First-principles data

Task: estimate the r2SCAN result for CCl₆Sr₆Te in P4/mmm (lattice parameters set to Ca₆CTeCl₆ values).
Answer: density of states within about 0.4 eV of the Fermi energy 0.259 states/eV per atom

Task: estimate the r2SCAN result for Au₂InPd₇Sn₂ in Cm (lattice parameters set to Au₂AgPd₇Sn₂ values).
Answer: density of states within about 0.4 eV of the Fermi energy 0.397 states/eV per atom